{"formula": "the product complex of the gas-phase ligand exchange ScBr3 + TiCl4 → ScBr2Cl + TiBrCl3", "case": "singlet", "xc": "ωB97X-D3(BJ)", "Sc–Br distance (bond broken in the reaction) [Å]": 4.21, "scandium-bromine bond order from Mayer analysis for the bond that the reaction breaks": 0.00, "Ti–Cl distance (bond broken in the reaction) [Å]": 2.50, "titanium-chlorine bond order from Mayer analysis for the bond that the reaction breaks": 0.57, "Sc–Cl distance (bond formed in the reaction) [Å]": 2.40, "scandium-chlorine bond order from Mayer analysis for the bond that the reaction forms": 0.64}
{"formula": "La-doped polar orthorhombic HfO2 (Pca2₁) with La on 6.25% of cation sites and charge-compensating vacancies on 1.56% of O sites", "case": "(111) film, 0% biaxial strain, Hf30La2O63 SQS cell, homogeneous polarization switching via Pbcm with O crossing the cation planes", "xc": "r²SCAN", "remark": "the same calculation in r2SCAN+rVV10 missed its lab check; real films switch at far lower fields", "intrinsic coercive field from max. dE/dP along the path, forward switching [MV/cm]": 18.9, "E_c (intrinsic, max. path slope, backward) [MV/cm]": 18.1}
{"formula": "TiSi2", "sg": "Cmcm", "case": "Ge on Si's site, the lowest of the inequivalent sites", "xc": "r²SCAN", "Ge Bader charge [e]": -0.85, "magnetic moment on the Ge atom [μ_B]": 0, "relaxation volume [Å³]": 2.6, "nearest Ge–Si separation [Å]": 2.44, "nearest Ge–Ti separation [Å]": 2.59}
{"formula": "bare (100)-oriented copper surface", "case": "N atom (bonded to 2 C and Si, and to Cu of the surface; one of 2 alike) of intact adsorbed SiMe2(NMe2)2, 0.99 nm⁻² coverage", "xc": "r2SCAN ΔSCF on r2SCAN+rVV10 geometries", "remark": "not checked against measurements", "initial-state part of the N 1s shift (relative to N bonded to 2 C and Si in gaseous SiMe2(NMe2)2, after adding the adsorbate-free surface's work function) [eV]": 2.81}
{"formula": "Pd2Al3 intermetallic", "sg": "P-3m1", "case": "free-standing (10-10) slab, 1.9 nm thick,, conduction along [0001] at 300 K, 16 layers of atoms, each face ending in aluminum", "xc": "r²SCAN", "remark": "not checked against measurements", "ballistic electrical conductance per unit transverse length [G₀/nm]": 8.20, "ballistic conductance per unit cross-sectional area [×10¹⁵ S/m²]": 0.334, "area-normalized ballistic conductance relative to bulk": 0.769, "σ/σ_bulk (same constant τ)": 0.692}
{"formula": "non-crystalline In–Ga–Zn oxide with [In]:[Ga]:[Zn] = 1:3:6", "case": "O atom (bonded to 2 Ga and 2 Zn; 3.36 Å from the defect) at an O vacancy (charge +2; the missing O was bonded to 1 Ga and 3 Zn; nearest metals Zn at 2.0 Å, Zn at 2.0 Å, Ga at 2.2 Å, Zn at 2.8 Å and Ga at 3.0 Å)", "xc": "r²SCAN", "remark": "not checked against measurements; a learned potential made the glass; includes a lasting rearrangement of the glass; without the cell's charged background, about 0.2 eV higher per unit of positive charge; with the core hole its sign may differ", "ΔE_B(O 1s, initial state) with respect to the pristine-film O average [eV]": 0.85, "O 1s binding energy shift without final-state effects, relative to the same atom in the absence of the defect [eV]": 0.01}
{"formula": "atomic H adsorbed on Al/Ni-terminated NiAl(110) precovered with 3.0 Me-amd per nm²", "case": "1.64 nm² cell, Me-amd: N,N'-dimethylacetamidinate", "xc": "rev-vdW-DF2", "q_Bader(ads) [e]": -0.40, "Δφ on adsorption [eV]": -0.01, "highest harmonic wavenumber of the adsorbate [cm-1]": 1212}
{"formula": "a shorted capacitor of polar (Pca21) Hf0.5Zr0.5O2 (001) between W(110) electrodes", "case": "8 cation planes thick, ordered alloy, bcc W strained to fit the film, abrupt single-domain model, polarization counted from cubic fluorite, with Ta in place of all the outermost cations and 1/2 O added for each outermost cation at its top interface, at the bottom electrode", "xc": "PBEsol on r2SCAN+rVV10 geometries", "remark": "the same calculation in r2SCAN+rVV10 missed its lab check; includes any change in the interface's bonding", "change in electron barrier height on polarisation reversal (pointing away from the electrode minus towards it) [eV]": -0.48}
{"formula": "non-crystalline In–Ga–Zn oxide with [In]:[Ga]:[Zn] = 3:2:1", "case": "O atom (bonded to 2 Ga and 1 Zn; 3.52 Å from the defect) at interstitial H (charge +1; as a hydroxyl; nearest metals Ga at 2.4 Å, Zn at 2.5 Å, Ga at 2.8 Å, Zn at 2.9 Å and Ga at 3.1 Å)", "xc": "LAK on r2SCAN geometries", "remark": "such values missed their lab check; a learned potential made the glass", "¹⁷O quadrupole coupling constant (C_Q) [MHz]": 5.37}
{"formula": "bilayer of GaSe-type Ga2SSe (Se-Ga-Ga-S from the bottom) on PtSe2 in AbC BaaB stacking", "case": "stacking order: bottom → top, anions: uppercase, in-plane lattices: strained to match", "xc": "rev-vdW-DF2", "remark": "not checked against measurements", "ΔV (top vacuum − bottom vacuum) [mV]": -135.7, "interlayer shear phonon frequency with the layers treated as rigid [cm-1]": 15.1, "interlayer breathing frequency ω_LB in the rigid-layer model [cm-1]": 26.3}
{"formula": "the aqueous oxidation of the Si-H bond of Si-H on the dimer of a nine-atom cage cut from Si(100) and capped with H (a cluster model of silicon) by H2O2 with F⁻", "case": "3 further explicit waters, etchant at 1 mol/L, its parts already together, multistep oxidation", "xc": "ωB97M-V/SMD//B3LYP-D4", "remark": "this method missed its lab check", "ΔG_RC relative to isolated reactants (T = 25 °C) [kJ mol⁻¹]": 19.3, "free energy of TS1 with respect to the isolated reactants at 25 °C (Si–O formation with 2 H transfers) [kJ mol⁻¹]": 82.1, "G_rel of the intermediate (adduct, 25 °C, separated reactants as reference) [kJ mol⁻¹]": 72.0, "second transition-state free energy at 25 °C for oxygen–hydrogen bond formation with hydrogen transfer and cleavage of the Si–H and O–O bonds, referenced to infinitely separated reactants [kJ mol⁻¹]": 130.8, "relative Gibbs energy of the post-reaction complex (25 °C, separated reactants as zero) [kJ mol⁻¹]": -384.1}
{"formula": "amorphous In-Ga oxide (In:Ga = 3:1)", "case": "O atom (bonded to 3 In and 1 Ga; 2.70 Å from the defect) at interstitial H (charge -1; as a hydroxyl; nearest metals In at 2.4 Å, In at 2.6 Å, In at 2.8 Å, In at 2.8 Å and In at 3.5 Å)", "xc": "HSE06 on r2SCAN geometries", "remark": "such values missed their lab check; a learned potential made the glass; it may ionize in a larger cell; metals trap two of the electrons, and in HSE06 such forms are almost never as stable as charge +1; includes a lasting rearrangement of the glass", "¹⁷O quadrupole coupling constant (C_Q) [MHz]": 3.00}